First-principles data

With PBEsol, we obtain for BaCaNi₂Si₂ [P4mm, No. 99] (remark: without LO-TO splitting) a maximum zone-center phonon frequency (no LO-TO splitting) of 355 1/cm.